1. SiH3OC(CH3)(CHC(CH3)(O))* → acac* + SiH3* on Ru(10-11), acac: acetylacetonate: optB88-vdW//rev-vdW-DF2 (remark: the same calculation in rev-vdW-DF2 missed its lab check; the path may rise further; it probably has a faster way to split; only an estimate, as no saddle converged; the top lies below the separated reactants or products) transition-state energy relative to the gas-phase reactant -1.22 eV
2. the reaction Rh(cod)(Cp)* → Rh(cod)* + (Cp)* on Rh(211) precovered with 7.9 O per nm², 1.78 nm² cell, cod: 1,5-cyclooctadiene: optB88-vdW//rev-vdW-DF2 (remark: the same calculation in rev-vdW-DF2 missed its lab check on clean surfaces' barriers; the layer rearranges into a higher form than its reference, and a lower one may exist; the top lies below the separated reactants or products) transition-state energy relative to the gas-phase reactant -1.14 eV, ETS(covered) − ETS(clean), both relative to the gas phase 1.74 eV
3. Ir(acac)(CO)2* = Ir(acac)(CO)* + CO* on Al-covered Ir(111), 11.2 Al per nm², 1.61 nm² cell, acac: acetylacetonate: rev-vdW-DF2 (remark: this method missed its lab check on clean surfaces' barriers; the surface itself rearranges; the search may have missed a lower arrangement of the layer; a lower path, on which other bonds change too, may exist; DFT didn't follow the whole path) transition-state energy relative to the gas-phase reactant -3.22 eV
4. the reaction CH3CH2I* → CH3CHI* + H* on Mo(110) precovered with 10.7 O per nm², 1.12 nm² cell: r2SCAN+rVV10//rev-vdW-DF2 (remark: the same calculation in rev-vdW-DF2 missed its lab check on clean surfaces' barriers; the layer has a lower arrangement that the search missed; the layer rearranges into a higher form than its reference, and a lower one may exist; any barrier to entering the layer is left out; further bonds break past the saddle) transition-state energy relative to the gas-phase reactant -0.14 eV
5. reaction Ru(dmbd)(CO)3* → Ru(dmbd)(CO)2* + CO* on Al-terminated RuAl(100) precovered with 1.9 CH3CH(CH2)CH3 per nm², 1.61 nm² cell, dmbd: 2,3-dimethylbutadiene: RPBE//rev-vdW-DF2 (remark: the saddle has no imaginary mode on a rigid slab; any barrier to entering the layer is left out) transition-state energy relative to the gas-phase reactant 1.16 eV
6. SiH3CH3* dissociation to SiH2CH3* + H* on the (10-12) face of Si-terminated TaSi2 carrying 7.9 CH3 per nm², 1.53 nm² cell: rev-vdW-DF2 (remark: this method missed its lab check on clean surfaces' barriers; the layer has a lower arrangement that the search missed; the surface itself rearranges; counts from the reactant's rearranged layer; the top may be too high, as its layer is in a higher form than the reactant's; only an estimate, as no saddle converged) transition-state energy relative to the gas-phase reactant 0.13 eV, ETS(covered) − ETS(clean), both relative to the gas phase 0.89 eV
7. the reaction MoH2Cp2* → MoH2(cyclo[CCHCHCHCH])(Cp)* + H* on Si-terminated tetragonal MoSi2(112) precovered with 7.3 H per nm², 1.65 nm² cell: optB88-vdW//rev-vdW-DF2 (remark: the same calculation in rev-vdW-DF2 missed its lab check on clean surfaces' barriers) transition-state energy relative to the gas-phase reactant -0.17 eV
8. dissociation of adsorbed MoOCl4 into adsorbed MoOCl3 and Cl on the Mo-covered, Si-terminated Mo3Si(110) surface (17.7 Mo nm⁻²), 1.35 nm² cell: rev-vdW-DF2 (remark: this method missed its lab check on clean surfaces' barriers) transition-state energy relative to the gas-phase reactant -7.63 eV, ETS(covered) − ETS(clean), both relative to the gas phase -4.22 eV
9. the reaction RhCl3* → RhCl2* + Cl* on Si-terminated MnP-type RhSi(011) (axes b < a < c) precovered with 8.2 I per nm², 1.58 nm² cell: optB88-vdW//rev-vdW-DF2 (remark: the same calculation in rev-vdW-DF2 missed its lab check on clean surfaces' barriers; the saddle has no imaginary mode on a rigid slab) transition-state energy relative to the gas-phase reactant -2.01 eV, ETS(covered) − ETS(clean), both relative to the gas phase 2.43 eV
10. reaction Ni(CH2CHCH2)(Cp)* → Ni(CH2CCH2)(Cp)* + H* on Ni-terminated δ-Ni2Si(100) (axes b < a < c) precovered with 7.6 H per nm², 1.05 nm² cell: optB88-vdW//rev-vdW-DF2 (remark: the same calculation in rev-vdW-DF2 missed its lab check on clean surfaces' barriers; the surface itself rearranges; the layer rearranges into a higher form than its reference, and a lower one may exist; only an estimate, as no saddle converged) transition-state energy relative to the gas-phase reactant -0.79 eV
11. surface reaction SiH3CH3(ad) → SiH2CH3(ad) + H(ad) on the Si termination of C54-TiSi2(111) in the presence of 17.6 preadsorbed Ti atoms per nm², 1.36 nm² cell: rev-vdW-DF2 (remark: this method missed its lab check on clean surfaces' barriers; the program warned about an electronic state) transition-state energy relative to the gas-phase reactant -2.17 eV
12. reaction NiCp(NO)* → Ni(cyclo[CCHCHCHCH])(NO)* + H* on Al/Ni-terminated NiAl(110) precovered with 22.4 Ni per nm², 0.94 nm² cell: RPBE//rev-vdW-DF2 (remark: the surface itself rearranges; the layer rearranges into a higher form than its reference, and a lower one may exist) transition-state energy relative to the gas-phase reactant -2.06 eV
13. the reaction Al(CH3CH(CH2)CH3)2(Cp)* → Al(CH3CH(CH2)CH3)(Cp)* + CH3CH(CH2)CH3* on Al/Cu-terminated η2-CuAl(001) (axes b < c < a): r2SCAN+rVV10//rev-vdW-DF2 (remark: the same calculation in rev-vdW-DF2 missed its lab check) transition-state energy relative to the gas-phase reactant -1.73 eV
14. Si3H8* → SiH3SiH2SiH2* + H* step on a CoSi(100) slab with Co/Si termination and 0.6 iPr-dad per nm² already adsorbed, 1.56 nm² cell, iPr-dad: 1,4-diisopropyl-1,4-diazabutadiene: optB88-vdW//rev-vdW-DF2 (remark: the same calculation in rev-vdW-DF2 missed its lab check on clean surfaces' barriers) transition-state energy relative to the gas-phase reactant -2.97 eV
15. dissociation of adsorbed WO2Cl2 into adsorbed WOCl2 and O on Cl-covered, Si-terminated tetragonal WSi2(112) (8.0 Cl nm⁻²), 1.24 nm² cell: rev-vdW-DF2 (remark: this method missed its lab check on clean surfaces' barriers; the layer has a lower arrangement that the search missed; the surface itself rearranges; the layer rearranges into a higher form than its reference, and a lower one may exist; may include a further rebuilding of the surface) transition-state energy relative to the gas-phase reactant 0.18 eV, ETS(covered) − ETS(clean), both relative to the gas phase 2.03 eV
16. Si2H6* dissociation to SiH3SiH2* + H* on the (111) face of Si-terminated NiSi2 carrying 7.8 CO per nm², 1.15 nm² cell: optB88-vdW//rev-vdW-DF2 (remark: the same calculation in rev-vdW-DF2 missed its lab check on clean surfaces' barriers; the layer has a lower arrangement that the search missed; the surface itself rearranges; counts from the reactant's rearranged layer; the top may be too high, as its layer is in a higher form than the reactant's; the layer is metastable; any barrier to entering the layer is left out; only an estimate, as no saddle converged) transition-state energy relative to the gas-phase reactant -0.06 eV
17. the reaction Cu(hfac)(cod)* → Cu(cyclo[CH2CH2CHCHCH2CHCHCH])(hfac)* + H* on Al-terminated θ-CuAl2(001) precovered with 15.9 Al per nm², 1.83 nm² cell, cod: 1,5-cyclooctadiene, hfac: hexafluoroacetylacetonate: rev-vdW-DF2 (remark: this method missed its lab check on clean surfaces' barriers) transition-state energy relative to the gas-phase reactant -1.33 eV, ETS(covered) − ETS(clean), both relative to the gas phase 0.53 eV
18. the reaction AlH3(N(CH3)3)* → AlH3* + N(CH3)3* on Al-terminated Al3Ta(110) precovered with 15.1 F per nm², 1.4 nm² cell: rev-vdW-DF2 (remark: this method missed its lab check on clean surfaces' barriers; the layer has a lower arrangement that the search missed; the surface itself rearranges; counts from the reactant's rearranged layer; the top may be too high, as its layer is in a higher form than the reactant's; the search may have missed a lower arrangement of the layer; may include a further rebuilding of the surface; any barrier to entering the layer is left out; only an estimate, as no saddle converged) transition-state energy relative to the gas-phase reactant -0.54 eV
19. acac elimination, SiCl3OC(CH3)(CHC(CH3)(O))* → acac* + SiCl3*, on Ni/Si-terminated NiSi(010) (b < a < c axis convention), acac: acetylacetonate: rev-vdW-DF2 (remark: this method missed its lab check; the path may rise further; only an estimate, as no saddle converged) transition-state energy relative to the gas-phase reactant -1.97 eV
20. elementary step SiH2Cl2* → SiHCl2* + H* on the F-precovered (5.1 per nm²) Si-terminated IrSi(011) surface, axes b < a < c, 1.57 nm² cell: r2SCAN+rVV10//rev-vdW-DF2 (remark: the same calculation in rev-vdW-DF2 missed its lab check on clean surfaces' barriers; any barrier to entering the layer is left out) transition-state energy relative to the gas-phase reactant -0.64 eV
21. NbF5* dissociation to NbF4* + F* on the (10-12) face of Si-terminated NbSi2 carrying 3.3 N(CH3)2 per nm², 1.53 nm² cell: optB88-vdW//rev-vdW-DF2 (remark: the same calculation in rev-vdW-DF2 missed its lab check on clean surfaces' barriers; the surface itself rearranges; the search may have missed a lower arrangement of the layer) transition-state energy relative to the gas-phase reactant -1.06 eV, ETS(covered) − ETS(clean), both relative to the gas phase -0.29 eV